Computed values

monoclinic MgSiO₃(100) surface [C2/m], slab thickness = 12.3 Å / rigid-ion Morse (force field) / surface formation energy 0.9 J m-2
B1 NbC(001) surface, slab thickness = 6.7 Å / MEAM (force field) / surface formation energy 2.5 J m-2; vs experiment: NbC (Fm-3m): mean surface energy 2.35 J/m²
zincblende InN(110) surface, slab thickness = 3.6 Å / PBE+D3(BJ) (remark: doubtful: it includes the strain energy of another functional's geometry) / surface formation energy 1.4 J m-2
cubic GaSb(001) surface [Pa3̄], slab thickness = 11.3 Å / PBE / surface formation energy 0.3 J m-2
trigonal Cd₄As₂S(112̄0) surface [P3m1], slab thickness = 4.4 Å / PBEsol / surface formation energy 0.2 J m-2
tetragonal CoRuGeSi(110) surface [P4mm], slab thickness = 8.8 Å / rev-vdW-DF2 (remark: doubtful: it includes the strain energy of another functional's geometry) / surface formation energy 1.4 J m-2
NaCl-type InTe(110) surface, slab thickness = 4.4 Å / PBEsol (remark: doubtful) / surface formation energy 0.3 J m-2
rhombohedral AlGaMgO₄(112̄0) surface [R3m], slab thickness = 6.3 Å / PBEsol / surface formation energy 0.9 J m-2
monoclinic MoCrSi₂(001) surface [P2₁], slab thickness = 14.1 Å / RPBE (remark: doubtful: it includes the strain energy of another functional's geometry) / surface formation energy 2.1 J m-2
HfO2 [P42/nmc], (100) surface, 3.6 Å film / r2SCAN+D3(BJ)-ATM / surface formation energy 1.2 J m-2
orthorhombic NiCu₂(010) surface [Immm], slab thickness = 3.5 Å / vdW-DF-cx (remark: doubtful: it includes the strain energy of another functional's geometry) / surface formation energy 2.5 J m-2
tetragonal FeCo₂(001) surface [I4/mmm], slab thickness = 15.9 Å / LDA (remark: doubtful: it includes the strain energy of another functional's geometry) / surface formation energy 3.3 J m-2
InP [P63/mmc], (10-10) surface, 6.7 Å film / PBE / surface formation energy 0.5 J m-2; vs experiment: InP (F-43m): surface energy 0.86 J/m² ((110) face, fracture surface energy)
monoclinic ZrTiO₄(100) surface [C2/m], slab thickness = 6.1 Å / SevenNet-0 (machine-learned potential) / surface formation energy 0.5 J m-2
orthorhombic Hf₃C₂N(001) surface [Immm], slab thickness = 19.4 Å / PET-OMAD-S (machine-learned potential) / surface formation energy 4.1 J m-2
rocksalt KF(110) surface, slab thickness = 20.6 Å / PBE+D3(BJ) (remark: doubtful: it includes the strain energy of another functional's geometry) / surface formation energy 0.6 J m-2
trigonal GaBP₂(112̄0) surface [P3m1], slab thickness = 5.2 Å / LDA (remark: doubtful: it includes the strain energy of another functional's geometry) / surface formation energy 1.0 J m-2
orthorhombic Ta₂AsP(010) surface [Imm2], slab thickness = 3.4 Å / PBEsol (remark: doubtful: it includes the strain energy of another functional's geometry) / surface formation energy 2.1 J m-2
monoclinic Sc₂AlN₃(100) surface [C2/m], slab thickness = 9.2 Å / PBEsol / surface formation energy 3.0 J m-2
ZrTiN2 [R-3m], (10-10) surface, 3.6 Å film / PET-OMAD-S (machine-learned potential) / surface formation energy 2.8 J m-2
rhombohedral Ga₄AlP₅(112̄0) surface [R3m], slab thickness = 3.9 Å / PBEsol / surface formation energy 0.7 J m-2
GeZrO4 [P21/m], (010) surface, 7.4 Å film / PBE / surface formation energy 0.6 J m-2
rutile TiO₂(100) surface, slab thickness = 6.9 Å / PBEsol / surface formation energy 0.9 J m-2; vs experiment: TiO2 (rutile, P42/mnm): mean surface energy 2.2 J/m² (anhydrous surface)
face-centered tetragonal In(100) surface, slab thickness = 10.1 Å / LDA (remark: doubtful: it includes the strain energy of another functional's geometry) / surface formation energy 0.6 J m-2; vs experiment: In (I4/mmm): mean surface energy 0.63 J/m² (generally measured just below the melting point)
monoclinic CoNiSi₄(100) surface [C2/m], slab thickness = 18.5 Å / MACE-MPA-0 (machine-learned potential) / surface formation energy 1.3 J m-2
TiN(001) surface, slab thickness = 6.4 Å / PBEsol (remark: doubtful: it includes the strain energy of another functional's geometry) / surface formation energy 1.5 J m-2
1T''-NbTe₂(010) surface, slab thickness = 7.2 Å / PBEsol / surface formation energy 0.8 J m-2
cubic MoRuSi(110) surface [F4̄3m], slab thickness = 10.2 Å / PET-OMat-S (machine-learned potential) / surface formation energy 2.3 J m-2
HfZrTi2N4 [R-3m], (11-20) surface, 4.7 Å film / PBEsol (remark: doubtful: it includes the strain energy of another functional's geometry) / surface formation energy 3.1 J m-2
wurtzite MgO [P63mc], (11-20) surface, 8.3 Å film / PBEsol / surface formation energy 1.5 J m-2; vs experiment: MgO (Fm-3m): mean surface energy 1.2 J/m² (approximate)
monoclinic CsSbO₂(001) surface [C2/c], slab thickness = 9.4 Å / MACE-MPA-0 (machine-learned potential) / surface formation energy 0.3 J m-2
orthorhombic MgZn₃O₄(010) surface [Amm2], slab thickness = 11.7 Å / rigid-ion Morse (force field) / surface formation energy 2.8 J m-2